borosilicate glass (Si₃₀B₈O₇₂ model, Si:B = 15:4), reaction B-O + H2 → B-H + H-O of one molecule with one B-O bond, at the TS of a reactive B–O bond of 1.38 Å, one chosen for a low product, attacked B bound to 3 O, leaving O bound to 2 B, angle 130° to the bond by r2SCAN+rVV10 (remark: the glass is a bond-switching model) -> imag. freq. (rest of host fixed) 1315 cm^-1, interatomic distance from the attacked B center to the leaving-group O 1.62 Å, internuclear distance r between the target boron and the molecule's hydrogen atom that attacks it 1.37 Å, distance between the attacking H of the molecule and the transferred H 1.07 Å, O(leaving)–H(transferred) distance 1.20 Å
amorphous TeO2, reaction Te-O + NH3 → Te-NH2 + H-O of one molecule with one Te-O bond, at one 2.03 Å bond picked as typical, with the attacked Te bonded to 4 O, and the leaving O to 2 Te at an angle of 123° to the bond, at the transition state by r2SCAN+rVV10 (remark: a learned potential made the glass; the attacked bond doesn't fully break) -> imag. freq. (rest of host fixed) 748 cm^-1, interatomic distance from the attacked Te center to the leaving-group O 2.37 Å, separation between the Te under attack and the incoming molecule's N 2.17 Å, r(N_mol···H_transferred) 1.43 Å, O(leaving)–H(transferred) distance 1.14 Å
amorphous-phase SnO₂, reaction Sn-O + H2O → Sn-OH + H-O of one molecule with one Sn-O bond, in the activated complex formed at one typical 2.05 Å bond, where the attacked Sn has 6 O ligands and the departing O binds 3 Sn at 102° and 130° to that bond by r2SCAN+rVV10 (remark: a learned potential made the glass; other bonds change too; the attacked bond doesn't fully break) -> imag. freq. (rest of host fixed) 144 cm^-1, interatomic distance from the attacked Sn center to the leaving-group O 2.59 Å, separation between the Sn under attack and the incoming molecule's O 2.55 Å, r(O_mol···H_transferred) 1.39 Å, O(leaving)–H(transferred) distance 1.05 Å
B- and P-doped silica glass with B:P:Si = 3:2:14 (simulated as Si₂₈B₆P₄O₇₅), reaction Si-O + CH3OH → Si-OCH3 + H-O of one molecule with one Si-O bond, one 1.61 Å bond taken as typical, in a 137° Si–O–Si linkage with 4 O on the attacked Si and 2 Si on the leaving-group O, on reaching the transition state by r2SCAN+rVV10 (remark: the glass is a bond-switching model; the highest of 2 saddles) -> imag. freq. (rest of host fixed) 83 cm^-1, interatomic distance from the attacked Si center to the leaving-group O 1.85 Å, separation between the Si under attack and the incoming molecule's O 1.80 Å, r(O_mol···H_transferred) 1.47 Å, O(leaving)–H(transferred) distance 1.04 Å
H₁₂Si₁₀₈ model of a-Si:H with 10% H, reaction Si-H + NH3 → Si-NH2 + H2 of one molecule with one Si-H bond, at one 1.5 Å bond picked as typical, with the attacked Si bonded to H at 1.50, Si at 2.33, Si at 2.35 and Si at 2.48 Å, and the leaving H to 1 Si, at the transition state by r2SCAN+rVV10 (remark: a learned potential made the glass; the highest of 2 saddles) -> imag. freq. (rest of host fixed) 1188 cm^-1, interatomic distance from the attacked Si center to the leaving-group H 2.61 Å, separation between the Si under attack and the incoming molecule's N 1.82 Å, r(N_mol···H_transferred) 1.28 Å, interatomic distance from the departing H to the transferring H 1.06 Å
amorphous-phase GeS₂, reaction Ge-S + NH3 → Ge-NH2 + H-S of one molecule with one Ge-S bond, at the TS of a reactive Ge–S bond of 2.42 Å, one chosen for a low product, attacked Ge bound to 2 S, leaving S bound to 2 Ge, angle 89° to the bond by r2SCAN+rVV10 (remark: a learned potential made the glass; the highest of 2 saddles) -> imag. freq. (rest of host fixed) 238 cm^-1, interatomic distance from the attacked Ge center to the leaving-group S 4.36 Å, separation between the Ge under attack and the incoming molecule's N 1.82 Å, r(N_mol···H_transferred) 2.53 Å, S(leaving)–H(transferred) distance 1.35 Å
porous organosilicate glass (SiCOH) with two methyl groups to three Si (modelled as Si27C18O45H54), reaction Si-CH3 + CH3OH → Si-OCH3 + CH4 of one molecule with one Si-CH3 bond, at one 1.84 Å bond picked for a low transition state, with the attacked Si bonded to 3 O and 1 C, and the leaving C to 3 H and 1 Si at angles of 111°, 111° and 112° to the bond, at the transition state by r2SCAN+rVV10 (remark: the glass is a bond-switching model) -> imag. freq. (rest of host fixed) 1036 cm^-1, interatomic distance from the attacked Si center to the leaving-group C 2.20 Å, separation between the Si under attack and the incoming molecule's O 1.79 Å, r(O_mol···H_transferred) 1.10 Å, C(leaving)–H(transferred) distance 1.50 Å